ωB97M-V//ωB97X-D3(BJ) run on the gas-phase dissociation SiF(NMe2)⁺ → SiF + NMe2⁺ (remark: not checked against measurements; a ground state's spin is unsure; the ion is taken intact, though it has a lower isomer) finished: dissociation energy (T = 0 K) = 4.08 eV
ωB97M-V//ωB97X-D3(BJ) run on gas-phase dissociation AlH2(iBu)⁺ → AlH(iBu)⁺ + H (remark: not checked against measurements) finished: dissociation energy (T = 0 K) = 0.99 eV
ωB97M-V//ωB97X-D3(BJ) run on Br⁻ + Co(CO)3 dissociation channel of isolated CoBr(CO)3⁻ (remark: not checked against measurements) finished: dissociation energy (T = 0 K) = 1.58 eV
ωB97M-V//ωB97X-D3(BJ) run on reaction ZrCl(NH2)3⁺(g) → ZrCl(NH2)2⁺(g) + NH2(g) (remark: not checked against measurements) finished: dissociation energy (T = 0 K) = 2.01 eV
ωB97M-V//ωB97X-D3(BJ) run on the gas-phase dissociation HfF4(NMe3)⁻ → HfF4⁻ + NMe3 (remark: not checked against measurements; the ion is at best metastable; a dipole-bound anion wouldn't show in this basis) finished: dissociation energy (T = 0 K) = 0.43 eV
ωB97M-V//ωB97X-D3(BJ) run on gas-phase reaction Nb(NH2)2⁻ → Nb(NH2)⁻ + NH2 (remark: not checked against measurements) finished: dissociation energy (T = 0 K) = 3.89 eV
ωB97M-V//ωB97X-D3(BJ) run on gas-phase Cl-loss channel [TiCl4(OH2)]⁺ → [TiCl3(OH2)]⁺ + Cl (remark: not checked against measurements) finished: dissociation energy (T = 0 K) = 0.76 eV
ωB97M-V//ωB97X-D3(BJ) run on reaction AsOI2⁺(g, rearranged) → AsOI(g) + I⁺(g) (remark: not checked against measurements) finished: dissociation energy (T = 0 K) = 2.47 eV
ωB97M-V//ωB97X-D3(BJ) run on gas-phase dissociation C6H5Cl⁻ (much stretched) → Ph⁻ + Cl, parent molecule: chlorobenzene (remark: not checked against measurements; the ion is at best metastable) finished: dissociation energy (T = 0 K) = 2.73 eV
ωB97M-V//ωB97X-D3(BJ) run on gas-phase dissociation HfCpBr⁻ → HfBr + Cp⁻ (remark: not checked against measurements) finished: dissociation energy (T = 0 K) = 3.56 eV
ωB97M-V//ωB97X-D3(BJ) run on gas-phase fragmentation [Ag(C2H4)]⁺ → Ag⁺ + C2H4 (remark: not checked against measurements) finished: dissociation energy (T = 0 K) = 1.49 eV
ωB97M-V//ωB97X-D3(BJ) run on gas-phase dissociation HtBu-amd⁺ → CH3C(NH)NC(CH3)3⁺ (rearranged) + tBu, parent molecule: N,N'-di-tert-butylacetamidine (remark: not checked against measurements) finished: dissociation energy (T = 0 K) = 1.15 eV
ωB97M-V//ωB97X-D3(BJ) run on the gas-phase dissociation IrCl2Br⁻ → IrCl2 + Br⁻ (remark: not checked against measurements; a ground state's spin is unsure) finished: dissociation energy (T = 0 K) = 2.11 eV
ωB97M-V//ωB97X-D3(BJ) run on gas-phase dissociation TeH(OSiMe3)⁻ → TeH⁻ + OSiMe3 (remark: not checked against measurements) finished: dissociation energy (T = 0 K) = 1.68 eV
ωB97M-V//ωB97X-D3(BJ) run on the gas-phase dissociation MoSF4⁺ (rearranged) → MoSF3⁺ + F (remark: not checked against measurements; unsure, as CCSD(T) disagrees) finished: dissociation energy (T = 0 K) = 2.13 eV
ωB97M-V//ωB97X-D3(BJ) run on the gas-phase dissociation BClBr2⁻ → BClBr⁻ + Br (remark: not checked against measurements) finished: dissociation energy (T = 0 K) = 3.36 eV
ωB97M-V//ωB97X-D3(BJ) run on gas-phase dissociation SiCl(OMe)2⁺ → SiCl(OMe) + OCH3⁺ (rearranged) (remark: not checked against measurements) finished: dissociation energy (T = 0 K) = 3.27 eV
ωB97M-V//ωB97X-D3(BJ) run on gas-phase dissociation Pt(MeCp)Me2⁻ → Pt(MeCp)Me⁻ (rearranged) + CH3 (remark: not checked against measurements) finished: dissociation energy (T = 0 K) = 2.67 eV
ωB97M-V//ωB97X-D3(BJ) run on F⁻ + Co(NH2) dissociation channel of isolated CoF(NH2)⁻ (remark: not checked against measurements; spin-contaminated) finished: dissociation energy (T = 0 K) = 3.45 eV
ωB97M-V//ωB97X-D3(BJ) run on gas-phase fragmentation of RuS⁺ to S⁺ and neutral Ru (remark: not checked against measurements; a ground state's spin is unsure; an atom's spin-orbit lowering may be too small) finished: dissociation energy (T = 0 K) = 5.97 eV
ωB97M-V//ωB97X-D3(BJ) run on gas-phase dissociation AlF3(C2H4)⁻ (rearranged) → AlF2(C2H4)⁻ + F (remark: not checked against measurements) finished: dissociation energy (T = 0 K) = 5.76 eV
ωB97M-V//ωB97X-D3(BJ) run on the gas-phase dissociation CH2ClCH2Cl⁻ (in loosely held pieces) → CH2ClCH2⁻ (as loosely held pieces) + Cl, parent molecule: 1,2-dichloroethane (remark: not checked against measurements) finished: dissociation energy (T = 0 K) = 1.14 eV
ωB97M-V//ωB97X-D3(BJ) run on the gas-phase dissociation SnH2Cl2⁺ → SnHCl2⁺ + H (remark: not checked against measurements) finished: dissociation energy (T = 0 K) = 0.58 eV
ωB97M-V//ωB97X-D3(BJ) run on the gas-phase dissociation NbBr3⁺ → NbBr2⁺ + Br (remark: not checked against measurements) finished: dissociation energy (T = 0 K) = 3.60 eV
ωB97M-V//ωB97X-D3(BJ) run on gas-phase dissociation AlMe2(GeH3)⁻ → AlMe2⁻ + GeH3 (remark: not checked against measurements) finished: dissociation energy (T = 0 K) = 2.50 eV
ωB97M-V//ωB97X-D3(BJ) run on gas-phase dissociation Co(SiCl3)⁺ (rearranged) → Co + SiCl3⁺ (remark: not checked against measurements; a ground state's spin is unsure) finished: dissociation energy (T = 0 K) = 2.61 eV
ωB97M-V//ωB97X-D3(BJ) run on dissociation of gaseous CF3CH2I⁺ into isomerized CF3CH2⁺ and atomic I, parent molecule: 1,1,1-trifluoro-2-iodoethane (remark: not checked against measurements) finished: dissociation energy (T = 0 K) = 1.38 eV
ωB97M-V//ωB97X-D3(BJ) run on gas-phase dissociation (SiMeCl2)2⁻ → SiMeCl2⁻ + SiMeCl2, parent molecule: 1,1,2,2-tetrachloro-1,2-dimethyldisilane (remark: not checked against measurements) finished: dissociation energy (T = 0 K) = 1.69 eV
ωB97M-V//ωB97X-D3(BJ) run on gas-phase dissociation Ti(NMe2)3⁺ → Ti(NMe2)2 + NMe2⁺ (remark: not checked against measurements; a ground state's spin is unsure; the ion is taken intact, though it has a lower isomer) finished: dissociation energy (T = 0 K) = 6.63 eV
ωB97M-V//ωB97X-D3(BJ) run on the gas-phase dissociation GaMe2(NMe2)⁺ → GaMe2 + NMe2⁺ (remark: not checked against measurements; a ground state's spin is unsure; the ion is taken intact, though it has a lower isomer) finished: dissociation energy (T = 0 K) = 4.80 eV
ωB97M-V//ωB97X-D3(BJ) run on the gas-phase dissociation MnBr(CO)2⁻ → Mn(CO)2⁻ + Br (remark: not checked against measurements; a ground state's spin is unsure; spin-contaminated) finished: dissociation energy (T = 0 K) = 4.79 eV
ωB97M-V//ωB97X-D3(BJ) run on gas-phase dissociation Zn(acac)⁻ → Zn + acac⁻, acac: acetylacetonato (remark: not checked against measurements) finished: dissociation energy (T = 0 K) = 0.30 eV